When Ba3Ag3AuIn2 (Cm) is calculated with MVS, the DOS within ~0.2 eV of E<sub>F</sub> is 0.657 states/eV per atom.
We ran PET-OMat-S (machine-learned potential) on Ti<sub>4</sub>Fe<sub>2</sub>IrRh (P4/mmm) and found that its volume is 14 Å3/atom.